First-principles data

LAK on r2SCAN geometries predicts that a Ga atom (neighbours O at 1.88, 1.89, 1.90 and 2.04 Å; nearest metal Zn at 3.01 Å; 1.94 Å from the defect) at an O vacancy (charge +1; the missing O was bonded to 1 In, 2 Ga and 1 Zn; nearest metals Ga at 1.8 Å, Ga at 1.9 Å, In at 2.7 Å, Zn at 2.9 Å and Zn at 3.7 Å) in low-density non-crystalline InGaZnO4 (mass density 5.24 g/cm³) (remark: a learned potential made the glass; this form is never the stable one in HSE06) has a net s spin on the atom (in its PAW sphere) of 0.009 electrons, a net p spin on the atom (in its PAW sphere) of 0.018 electrons and a net d spin on the atom (in its PAW sphere) of 0.010 electrons.

LAK on r2SCAN geometries gives a Ga atom (neighbours O at 1.82, 1.83 and 1.86 Å; nearest metal Ga at 3.03 Å; 1.84 Å from the defect) with the most spin in its sphere at an O vacancy (charge +1; the missing O was bonded to 1 In and 2 Ga; nearest metals Ga at 1.8 Å, In at 1.9 Å, Ga at 2.8 Å, Ga at 3.2 Å and Ga at 3.6 Å) in amorphous 2:3:1 indium-gallium-zinc oxide (remark: a learned potential made the glass; this form is never the stable one in HSE06) a net s spin on the atom (in its PAW sphere) of 0.058 electrons, a net p spin on the atom (in its PAW sphere) of 0.081 electrons and a net d spin on the atom (in its PAW sphere) of 0.008 electrons.

HSE06 on r2SCAN geometries predicts that a Zn atom (neighbours O at 1.88, 1.90 and 2.05 Å; nearest metal In at 2.90 Å; 1.92 Å from the defect) at an O vacancy holding one H (charge 0; as H on metal; the missing O was bonded to 2 In, 1 Ga and 1 Zn; nearest metals Zn at 1.9 Å, In at 1.9 Å, Zn at 2.7 Å, In at 2.7 Å and In at 3.5 Å) in amorphous In-Ga-Zn oxide (In:Ga:Zn = 4:1:1) (remark: a learned potential made the glass; it may ionize in a larger cell; this form is never the stable one in HSE06) has a net s spin on the atom (in its PAW sphere) of 0.049 electrons, a net p spin on the atom (in its PAW sphere) of 0.051 electrons and a net d spin on the atom (in its PAW sphere) of 0.008 electrons.

LAK on r2SCAN geometries predicts that an In atom (neighbours O at 2.11, 2.17, 2.18, 2.19, 2.21 and 2.23 Å; nearest metal Zn at 2.88 Å; 3.48 Å from the defect) at an O vacancy holding one H (charge 0; as H on metal; the missing O was bonded to 2 In and 2 Zn; nearest metals Zn at 1.9 Å, In at 2.0 Å, Zn at 2.0 Å, In at 2.5 Å and In at 3.5 Å) in amorphous In-Ga-Zn oxide (In:Ga:Zn = 2:1:3) (remark: a learned potential made the glass; it may ionize in a larger cell; this form is never the stable one in HSE06) has a net s spin on the atom (in its PAW sphere) of 0.002 electrons, a net p spin on the atom (in its PAW sphere) of -0.001 electrons and a net d spin on the atom (in its PAW sphere) of 0.000 electrons.

LAK on r2SCAN geometries predicts that an O atom (neighbours Ga at 1.86 Å (which has 4 O), Zn at 2.06 Å (4 O), In at 2.12 Å (3 O), In at 2.38 Å (6 O); 4.01 Å from the defect) at an O vacancy holding one H (charge 0; as H on metal; the missing O was bonded to 3 In; nearest metals In at 2.0 Å, In at 2.2 Å, In at 2.4 Å, Zn at 3.4 Å and Zn at 3.5 Å) in amorphous 3:1:2 indium-gallium-zinc oxide (remark: a learned potential made the glass; it may ionize in a larger cell; this form is never the stable one in HSE06) has a net s spin on the atom (in its PAW sphere) of 0.011 electrons and a net p spin on the atom (in its PAW sphere) of 0.057 electrons.

r²SCAN gives a Ga atom (neighbours O at 1.85, 1.86 and 1.92 Å; nearest metal Ga at 3.12 Å; 1.73 Å from the defect) with the most spin in its sphere at an O vacancy (charge +1; the missing O was bonded to 1 Ga and 2 Zn; nearest metals Ga at 1.7 Å, Zn at 1.9 Å, Zn at 2.3 Å, Zn at 3.3 Å and Zn at 3.6 Å) in non-crystalline Ga-Zn oxide of metal composition Ga:Zn = 1:5 (remark: a learned potential made the glass; the structure isn't a minimum in HSE06; this form is never the stable one in HSE06) a net s spin on the atom (in its PAW sphere) of 0.090 electrons, a net p spin on the atom (in its PAW sphere) of 0.104 electrons and a net d spin on the atom (in its PAW sphere) of 0.006 electrons.

LAK on r2SCAN geometries predicts that a Ga atom (neighbours O at 1.79, 1.86, 1.89 and 1.90 Å; nearest metal Ga at 2.96 Å; 5.03 Å from the defect) at an O vacancy (charge +1; the missing O was bonded to 1 Ga and 2 Zn; nearest metals Zn at 1.6 Å, Zn at 2.0 Å, Ga at 2.8 Å, Ga at 3.2 Å and Ga at 3.4 Å) in non-crystalline Ga-Zn oxide of metal composition Ga:Zn = 1:1 (remark: a learned potential made the glass; this form is never the stable one in HSE06) has a net s spin on the atom (in its PAW sphere) of 0.002 electrons, a net p spin on the atom (in its PAW sphere) of 0.002 electrons and a net d spin on the atom (in its PAW sphere) of 0.000 electrons.

LAK on r2SCAN geometries gives a Ga atom (neighbours O at 1.90, 1.90, 1.94, 1.95 and 2.00 Å; nearest metal Ga at 2.98 Å; 4.97 Å from the defect) at an O vacancy (charge +1; the missing O was bonded to 1 Ga and 2 Zn; nearest metals Ga at 1.9 Å, Zn at 2.3 Å, Zn at 2.5 Å, Ga at 3.3 Å and Ga at 3.5 Å) in non-crystalline Ga-Zn oxide of metal composition Ga:Zn = 5:1 (remark: a learned potential made the glass; this form is never the stable one in HSE06) a net s spin on the atom (in its PAW sphere) of 0.004 electrons, a net p spin on the atom (in its PAW sphere) of 0.003 electrons and a net d spin on the atom (in its PAW sphere) of 0.001 electrons.